Relaxed structures from a DFT study of Sn on In's site at the P core of the 90° Shockley partial in InP (F-43m)

They can include metastable forms and reference structures, such as a clean host or a free molecule. Learned potentials proposed many of the starting structures, and made any amorphous part.

The defect in the dipole's cell (In287P288Sn, charge -2, net moment 1 μB), relaxed in r2SCAN:
576
Lattice="20.4103 -20.5032 0.021 22.9027 20.5032 -0.0398 0 0 16.707" pbc="T T T"
In 23.614 -16.665 0.013
In 18.699 -13.241 0.01
P 11.417 -10.668 0.018
P 18.675 -10.677 0.007
In 21.089 -9.824 0.006
P 21.136 -7.263 0.007
P 28.281 -7.285 0.003
In 30.681 -6.457 0.02
In 8.947 -6.371 0.015
In 23.547 -6.398 0.006
P 30.724 -3.912 0.002
P 37.643 -3.882 0.011
P 8.85 -3.816 0.016
P 23.699 -3.838 0.003
In 3.959 -2.985 0.007
In 18.928 -2.982 0.003
In 26.114 -2.959 -0.001
P 19.382 -0.451 0.001
In 1.121 0.422 0.011
In 8.192 0.402 0.037
In 21.796 0.437 -0.004
P 36.881 2.947 -0.02
P 22.082 2.989 -0.004
In 17.381 3.91 -0.004
In 24.506 3.852 -0.004
P 24.606 6.411 -0.005
P 31.891 6.353 0.009
P 17.441 6.452 -0.002
In 27.032 7.248 -0.003
In 34.312 7.246 -0.011
In 19.832 7.292 -0.006
P 12.646 9.796 -0.01
P 19.835 9.842 -0.002
P 27.055 9.814 -0.009
In 15.032 10.661 0.028
In 22.233 10.696 -0.013
In 29.472 10.679 0
P 29.437 13.243 -0.018
P 22.175 13.251 -0.02
In 17.36 14.076 -0.002
In 24.58 14.101 -0.024
In 19.601 17.509 -0.028
P 3.546 -0.445 0.073
In 31.902 3.761 0.052
P 14.979 13.208 0.083
In 33.099 -3.045 0.183
In 14.549 0.594 0.202
P 33.789 -0.619 0.568
In 12.06 0.593 1.467
P 12.751 -3.72 1.93
P 35.957 -0.499 1.859
In 12.669 -6.299 2.03
P 30.253 -0.503 2.042
In 25.458 0.422 2.029
P 11.429 3.035 2.016
In 6.759 3.892 2.035
In 13.791 3.941 2.049
In 9.07 7.282 2.032
P 20.829 16.644 2.049
In 23.215 17.508 2.047
P 22.855 20.055 2.05
P 17.622 -17.512 2.094
In 20.027 -16.656 2.1
P 19.914 -14.098 2.095
P 27.087 -14.064 2.069
In 15.032 -13.269 2.099
In 22.318 -13.245 2.094
P 15.037 -10.685 2.093
P 22.285 -10.686 2.091
P 29.451 -10.681 2.079
In 31.861 -9.881 2.093
In 10.214 -9.767 2.11
In 17.461 -9.824 2.096
In 24.685 -9.822 2.093
P 17.514 -7.256 2.101
P 24.721 -7.267 2.091
P 31.838 -7.346 2.1
P 10.228 -7.179 2.101
In 19.94 -6.403 2.095
In 27.124 -6.415 2.093
P 27.239 -3.858 2.084
P 5.221 -3.822 2.107
P 20.097 -3.842 2.1
In 22.524 -2.965 2.083
In 29.643 -3.008 2.1
In 36.462 -2.99 2.102
In 7.643 -2.92 2.142
In 15.278 -2.928 2.062
P 15.913 -0.442 2.119
P 22.988 -0.43 2.075
In 4.794 0.426 2.135
In 18.285 0.429 2.109
In 40.852 0.436 2.056
P 33.077 2.826 2.137
P 4.396 2.973 2.075
P 18.511 2.987 2.083
P 25.731 2.979 2.068
In 35.553 3.705 2.073
In 28.199 3.79 2.071
In 20.906 3.857 2.086
P 35.519 6.317 2.062
P 21.006 6.415 2.084
P 28.257 6.369 2.075
P 13.844 6.473 2.081
In 30.69 7.225 2.106
In 16.246 7.271 2.088
In 23.41 7.277 2.081
P 16.243 9.813 2.1
P 23.434 9.837 2.078
P 30.707 9.813 2.084
In 18.628 10.683 2.086
In 25.847 10.689 2.076
P 18.57 13.232 2.083
P 25.808 13.252 2.068
In 20.958 14.093 2.07
In 28.223 14.121 2.074
In 34.201 -6.443 2.212
P 7.247 -0.38 2.256
P 34.105 -3.903 2.353
Sn 32.771 0.214 2.75
P 12.326 -0.424 3.857
In 37.185 0.402 3.984
In 11.642 -2.887 4.09
P 39.675 -0.434 4.13
In 29.02 0.378 4.073
P 14.928 2.971 4.121
P 7.88 3.098 4.145
In 39.283 3.835 4.138
In 10.27 3.934 4.115
P 10.26 6.475 4.12
In 34.317 7.232 4.149
P 24.434 16.643 4.141
In 19.641 17.531 4.137
P 21.228 -17.524 4.186
In 23.627 -16.668 4.187
P 16.283 -14.102 4.182
P 23.508 -14.112 4.182
In 25.902 -13.257 4.174
In 18.697 -13.249 4.181
P 11.42 -10.68 4.189
P 18.675 -10.687 4.179
P 25.853 -10.706 4.178
In 28.251 -9.873 4.171
In 13.832 -9.77 4.171
In 21.087 -9.833 4.178
P 21.133 -7.273 4.177
P 28.244 -7.334 4.182
P 13.857 -7.184 4.152
In 30.654 -6.561 4.192
In 16.306 -6.366 4.184
In 23.539 -6.403 4.174
In 9.026 -6.242 4.192
P 30.595 -4.041 4.205
P 37.691 -3.867 4.165
P 16.428 -3.802 4.192
P 23.68 -3.847 4.168
P 9.064 -3.636 4.2
In 3.933 -2.996 4.184
In 18.895 -2.964 4.179
In 26.09 -2.979 4.16
P 3.551 -0.452 4.176
P 19.366 -0.433 4.235
P 26.561 -0.448 4.159
In 1.145 0.427 4.155
In 14.722 0.399 4.195
In 21.801 0.433 4.175
P 29.397 2.928 4.184
P 22.095 2.987 4.165
P 36.866 2.966 4.152
In 31.898 3.729 4.219
In 17.315 3.836 4.163
In 24.52 3.848 4.153
P 31.896 6.326 4.204
P 17.408 6.395 4.176
P 24.621 6.413 4.16
In 12.657 7.288 4.168
In 19.803 7.258 4.17
In 27.046 7.263 4.156
P 12.643 9.823 4.171
P 19.82 9.814 4.17
P 27.081 9.837 4.158
In 15.047 10.632 4.19
In 22.218 10.679 4.166
In 29.503 10.722 4.163
P 15.016 13.166 4.224
P 22.166 13.234 4.158
P 29.506 13.306 4.154
In 17.376 14.086 4.173
In 24.569 14.089 4.154
In 8.368 0.581 4.385
In 32.902 -3.109 4.518
In 10.852 0.585 5.655
P 36.138 -0.477 6.138
P 30.042 -0.714 6.184
In 25.377 0.445 6.23
In 40.895 0.435 6.189
P 11.438 3.033 6.179
In 20.896 3.841 6.248
In 28.153 3.828 6.24
In 13.827 3.856 6.225
P 13.839 6.411 6.238
P 35.558 6.414 6.249
In 9.067 7.267 6.222
In 23.407 7.262 6.247
In 25.844 10.674 6.244
P 25.798 13.235 6.239
In 20.963 14.093 6.247
In 28.212 14.098 6.235
P 20.835 16.646 6.231
In 23.222 17.513 6.234
P 22.913 20.067 6.223
P 17.609 -17.518 6.272
In 20.018 -16.666 6.275
P 19.902 -14.108 6.274
P 27.082 -14.076 6.277
In 22.308 -13.262 6.272
In 15.072 -13.224 6.267
P 15.05 -10.655 6.256
P 22.264 -10.705 6.271
P 29.446 -10.694 6.261
In 24.662 -9.852 6.263
In 31.85 -9.882 6.282
In 10.214 -9.774 6.275
In 17.475 -9.817 6.266
P 31.84 -7.351 6.293
P 17.523 -7.256 6.259
P 24.671 -7.304 6.269
P 10.227 -7.185 6.277
In 27.074 -6.494 6.274
In 19.946 -6.406 6.264
In 12.666 -6.304 6.264
P 27.084 -3.953 6.277
P 5.2 -3.852 6.263
P 20.096 -3.85 6.257
P 12.738 -3.719 6.271
In 29.469 -3.209 6.316
In 22.521 -2.979 6.257
In 36.511 -3.026 6.257
In 7.61 -2.928 6.265
In 15.244 -2.914 6.302
P 32.157 -1.22 6.267
P 7 -0.439 6.317
P 22.96 -0.443 6.257
In 4.631 0.417 6.301
In 18.125 0.432 6.309
P 4.383 2.975 6.262
P 18.488 2.978 6.255
P 25.702 2.993 6.25
In 35.66 3.85 6.257
In 6.757 3.878 6.26
P 21 6.403 6.255
P 28.24 6.396 6.252
In 30.676 7.241 6.271
In 16.23 7.258 6.265
P 16.233 9.806 6.284
P 23.431 9.823 6.25
P 30.701 9.823 6.254
In 18.624 10.666 6.258
P 18.578 13.215 6.252
In 34.247 -6.566 6.356
P 34.237 -4.05 6.438
P 15.663 -0.378 6.419
P 33.227 2.965 6.358
In 33.864 0.532 6.817
P 10.581 -0.439 8.032
In 37.376 0.386 8.177
In 28.262 -9.853 8.35
P 13.887 -7.233 8.329
P 37.684 -3.911 8.35
P 16.477 -3.844 8.348
In 11.268 -2.908 8.262
P 19.367 -0.453 8.345
P 39.777 -0.452 8.293
P 26.532 -0.445 8.312
In 21.775 0.438 8.327
In 28.995 0.391 8.27
P 29.37 2.939 8.319
P 36.875 2.93 8.338
P 7.936 2.974 8.326
P 22.076 2.988 8.342
P 15.008 3.104 8.337
In 39.285 3.843 8.328
In 10.297 3.886 8.279
In 17.383 3.904 8.348
In 24.499 3.854 8.337
P 10.257 6.432 8.303
P 24.602 6.413 8.342
In 12.658 7.245 8.325
In 34.302 7.242 8.339
In 19.833 7.288 8.346
In 27.027 7.254 8.341
P 12.646 9.782 8.335
P 19.835 9.839 8.349
P 27.052 9.818 8.34
In 22.234 10.69 8.341
In 29.472 10.675 8.344
P 22.178 13.246 8.337
P 29.437 13.24 8.332
In 17.378 14.048 8.34
In 24.583 14.096 8.332
P 24.458 16.651 8.322
In 19.633 17.494 8.326
P 21.223 -17.528 8.366
In 23.616 -16.668 8.368
P 16.276 -14.096 8.363
P 23.507 -14.11 8.361
In 18.694 -13.247 8.364
In 25.89 -13.22 8.351
P 11.41 -10.672 8.372
P 18.666 -10.683 8.361
P 25.856 -10.676 8.353
In 13.836 -9.806 8.352
In 21.08 -9.832 8.36
P 21.117 -7.272 8.361
P 28.271 -7.312 8.358
In 30.679 -6.506 8.387
In 8.946 -6.371 8.367
In 16.327 -6.399 8.352
In 23.526 -6.411 8.361
P 30.721 -3.982 8.378
P 23.648 -3.852 8.364
P 8.849 -3.816 8.369
In 3.965 -2.988 8.364
In 18.922 -2.986 8.352
In 26.052 -2.978 8.367
In 33.041 -2.883 8.374
P 3.564 -0.448 8.434
In 1.146 0.423 8.38
In 8.191 0.399 8.391
In 31.854 3.755 8.41
P 31.877 6.345 8.365
P 17.442 6.448 8.353
In 15.04 10.625 8.386
P 15.003 13.164 8.443
In 14.552 0.592 8.553
P 34.07 -0.53 9.275
In 12.063 0.59 9.82
P 36.092 -0.595 10.168
P 12.751 -3.72 10.284
P 17.627 -17.51 10.447
P 19.911 -14.099 10.449
P 27.084 -14.071 10.424
In 22.316 -13.249 10.448
P 15.029 -10.691 10.447
P 22.278 -10.692 10.445
P 29.449 -10.695 10.433
In 31.864 -9.915 10.446
In 24.677 -9.831 10.445
P 24.705 -7.278 10.444
In 27.108 -6.435 10.439
In 12.668 -6.299 10.384
P 27.2 -3.88 10.438
In 29.61 -3.081 10.44
In 36.448 -3.138 10.438
In 22.493 -2.973 10.449
In 15.278 -2.928 10.416
P 30.036 -0.533 10.361
P 22.904 -0.432 10.436
In 25.333 0.445 10.389
In 40.865 0.442 10.407
P 4.396 2.969 10.431
P 11.43 3.032 10.37
P 18.511 2.985 10.438
P 25.701 2.989 10.424
In 35.533 3.702 10.419
In 28.164 3.817 10.423
In 6.759 3.887 10.39
In 13.792 3.938 10.402
In 20.906 3.854 10.439
P 35.503 6.31 10.415
P 21.005 6.413 10.438
P 28.241 6.388 10.429
P 13.844 6.47 10.435
In 9.068 7.271 10.387
In 16.248 7.263 10.447
In 23.41 7.274 10.435
P 23.434 9.834 10.434
P 30.702 9.821 10.435
In 18.631 10.673 10.442
In 25.847 10.688 10.431
P 18.573 13.223 10.441
P 25.808 13.25 10.425
In 20.961 14.085 10.428
In 28.224 14.119 10.427
P 20.834 16.639 10.416
In 23.22 17.504 10.409
P 22.861 20.052 10.409
In 20.034 -16.655 10.454
In 15.022 -13.275 10.451
In 10.211 -9.765 10.464
In 17.454 -9.831 10.451
P 31.848 -7.389 10.454
P 17.504 -7.263 10.456
P 10.227 -7.177 10.454
In 34.199 -6.454 10.535
In 19.929 -6.41 10.452
P 5.223 -3.824 10.464
P 20.072 -3.85 10.46
In 7.645 -2.921 10.498
P 15.914 -0.443 10.474
In 4.801 0.424 10.499
In 18.288 0.426 10.465
In 30.675 7.237 10.456
P 16.245 9.804 10.467
P 34.056 -3.919 10.564
P 7.252 -0.382 10.614
P 33.013 2.893 10.553
In 32.364 0.396 10.923
P 12.329 -0.423 12.212
In 11.644 -2.886 12.444
P 39.611 -0.435 12.434
In 28.844 0.401 12.396
In 37.143 0.433 12.374
P 21.23 -17.525 12.541
In 23.628 -16.668 12.542
P 16.277 -14.101 12.533
P 23.506 -14.113 12.536
In 25.901 -13.259 12.529
In 18.695 -13.25 12.535
P 11.417 -10.679 12.543
P 18.672 -10.688 12.533
P 25.849 -10.709 12.53
In 28.248 -9.882 12.524
In 13.829 -9.77 12.526
In 21.085 -9.835 12.533
P 21.129 -7.276 12.532
P 28.237 -7.344 12.529
P 13.854 -7.184 12.506
In 30.652 -6.608 12.537
In 16.304 -6.367 12.541
In 23.535 -6.407 12.53
In 9.027 -6.241 12.547
P 30.629 -4.093 12.517
P 23.668 -3.852 12.527
P 37.662 -3.895 12.54
In 3.933 -2.997 12.542
In 18.887 -2.965 12.544
In 26.075 -2.99 12.52
P 3.545 -0.453 12.536
P 26.442 -0.445 12.498
In 1.138 0.425 12.519
P 29.356 2.934 12.527
P 14.929 2.972 12.477
P 22.088 2.989 12.527
P 36.858 2.98 12.49
P 7.881 3.097 12.5
In 17.318 3.834 12.521
In 39.289 3.839 12.486
In 10.272 3.932 12.47
In 24.511 3.853 12.519
P 17.41 6.393 12.537
P 24.618 6.417 12.52
P 10.261 6.472 12.476
In 34.309 7.233 12.508
In 12.659 7.281 12.525
In 19.805 7.257 12.527
In 27.042 7.27 12.52
P 12.643 9.814 12.532
P 19.82 9.814 12.531
P 27.08 9.842 12.515
In 15.04 10.644 12.546
In 22.219 10.677 12.523
In 29.501 10.727 12.518
P 22.165 13.233 12.519
P 29.507 13.31 12.509
In 17.373 14.06 12.535
In 24.568 14.087 12.511
P 24.433 16.642 12.503
In 19.606 17.52 12.484
P 16.422 -3.803 12.55
P 9.066 -3.635 12.555
P 19.353 -0.434 12.603
In 14.726 0.399 12.551
In 21.782 0.438 12.559
In 31.843 3.789 12.628
P 31.873 6.369 12.569
P 14.999 13.181 12.574
In 32.937 -3.15 12.732
In 8.372 0.581 12.742
P 32.23 -0.665 13.351
In 10.855 0.585 14.011
P 30.2 -0.65 14.291
P 36.141 -0.465 14.492
In 40.825 0.43 14.534
P 11.44 3.034 14.534
P 17.604 -17.516 14.619
In 20.017 -16.666 14.626
P 19.903 -14.106 14.626
P 27.084 -14.073 14.631
In 22.31 -13.255 14.625
In 15.071 -13.224 14.624
P 15.051 -10.654 14.61
P 22.274 -10.696 14.624
P 29.447 -10.689 14.616
In 31.852 -9.88 14.641
In 10.216 -9.771 14.632
In 17.476 -9.815 14.621
In 24.673 -9.834 14.616
P 17.526 -7.255 14.614
P 24.698 -7.281 14.619
P 10.228 -7.182 14.631
In 27.103 -6.452 14.619
In 19.95 -6.404 14.621
In 12.667 -6.302 14.619
P 5.202 -3.851 14.618
P 27.176 -3.901 14.613
P 20.101 -3.848 14.617
P 12.738 -3.718 14.627
In 29.578 -3.139 14.582
In 22.528 -2.976 14.623
In 36.471 -3.014 14.618
In 7.611 -2.927 14.62
P 22.97 -0.44 14.631
In 25.392 0.445 14.633
P 4.385 2.976 14.617
P 18.489 2.979 14.615
P 25.7 2.995 14.614
In 20.896 3.843 14.611
In 28.149 3.828 14.604
In 35.647 3.844 14.616
In 6.758 3.88 14.615
In 13.829 3.858 14.581
P 13.84 6.413 14.598
P 21.001 6.404 14.613
P 28.24 6.397 14.612
P 35.558 6.411 14.599
In 9.068 7.27 14.576
In 16.228 7.268 14.621
In 23.408 7.263 14.608
In 30.668 7.265 14.645
P 16.227 9.819 14.641
P 23.432 9.824 14.608
P 30.699 9.841 14.614
In 18.622 10.67 14.618
In 25.845 10.674 14.604
P 18.568 13.22 14.623
P 25.8 13.235 14.596
In 20.952 14.101 14.602
In 28.213 14.099 14.591
P 20.81 16.656 14.583
In 23.202 17.517 14.585
P 22.86 20.07 14.564
P 31.838 -7.348 14.65
In 34.228 -6.513 14.694
In 15.243 -2.912 14.661
P 6.999 -0.438 14.672
In 4.63 0.418 14.656
In 18.124 0.433 14.678
P 33.219 2.968 14.689
P 34.16 -3.984 14.77
P 15.662 -0.377 14.779
In 33.786 0.472 14.996
P 10.581 -0.438 16.386
In 11.267 -2.907 16.617
P 26.696 -0.441 16.639
In 29.235 0.383 16.6
In 37.304 0.385 16.609
In 10.298 3.892 16.632
P 21.22 -17.525 16.717
P 16.283 -14.091 16.716
P 23.51 -14.105 16.714
In 25.893 -13.21 16.704
P 25.865 -10.663 16.706
In 13.841 -9.801 16.706
In 28.269 -9.832 16.702
P 13.891 -7.23 16.683
In 16.331 -6.395 16.707
P 16.482 -3.841 16.703
P 39.727 -0.441 16.653
P 29.42 2.947 16.659
P 7.938 2.977 16.68
P 15.008 3.105 16.693
In 39.286 3.846 16.68
P 10.259 6.438 16.658
In 12.659 7.256 16.683
P 24.451 16.656 16.668
